Calculated properties

Cs-Rb-K-Au compound CsRb$_2$KAu$_4$ in P4/mmm, tetragonal by DFT-PBE => volumetric mass density 5.15 g/cm^3, energy relative to competing phases 31 meV atom⁻¹, cohesive energy E$_c$ 2.17 eV/atom
Li-Ag-Al compound Li$_4$Ag$_2$Al in Cmmm, orthorhombic by r2SCAN+rVV10 => magnetization M 0.00 μB/atom
Mg$_2$Ti$_2$NbN$_5$ (magnesium titanium niobium nitride) in I4$_1$/a, tetragonal by DFT-r2SCAN => shear modulus 180 GPa, Young's modulus (Y) 433 GPa
As$_8$P$_8$Te$_4$ in P2$_1$/c, monoclinic by DFT-r2SCAN => magnetization M 0.00 μB/atom
HfIrSi (hafnium iridium silicide) in Pnma, orthorhombic by DFT-r2SCAN => magnetization M 0.00 μB/atom
BaMnIrO$_6$ (barium manganese iridium oxide) in P312, trigonal by DFT-r2SCAN => volumetric mass density 6.15 g/cm^3, cohesive energy E$_c$ 5.06 eV/atom
NbI$_3$ (niobium iodide) in Cc, monoclinic by r2SCAN+rVV10 => E$_f$ -0.58 eV/atom
CaFeN$_2$ (calcium iron nitride) in I$\bar{4}$2d, tetragonal, double counting: following, kelvin: 600 by PBEsol+DMFT at 600 K => magnetic-ion character at the poorer band edge in DMFT, set to 0 if gapless or if a wide band determines the gap 0.0 %, mean long-time local moment on iron in dynamical mean-field theory 1.1 μB
Sc2Be15Zn2 in R-3m by DFT-PBE => volumetric mass density 3.09 g/cm^3, energy relative to competing phases 49 meV atom⁻¹, cohesive energy E$_c$ 3.64 eV/atom, total density of states (TDOS) at E$_F$ 0.21 per eV per atom
SrLu$_2$ZnO$_5$ (strontium lutetium zinc oxide) in Cmcm, orthorhombic by DFT-r2SCAN => volumetric mass density 8.02 g/cm^3, energy relative to competing phases 63 meV atom⁻¹, cohesive energy E$_c$ 6.03 eV/atom
spinel Ni$_3$O$_4$, double counting: fixed, kelvin: 600 by PBEsol+DMFT at 600 K with a fixed double counting, paramagnetic => DMFT bandgap E$_g$ in the PM phase 0.0 eV, m*/m$_{DFT}$ from DMFT 3.3, DMFT-calculated electronic heat capacity coefficient per f.u. 23.6 mJ/(mol K²), DMFT long-time local moment along one axis in the paramagnetic state, maximum over sites 1.2 μB, highest DMFT-calculated instantaneous local moment along the quantization axis 1.69 μB
UPtAs in F-43m by DFT-r2SCAN => maximum magnetic moment on an individual atom 2.30 μB, magnetization 0.00 T, magnitude of the spin polarization at the Fermi level 0.0 %, energy change from FM to the most stable non-FM ordering -140.7 meV per magnetic atom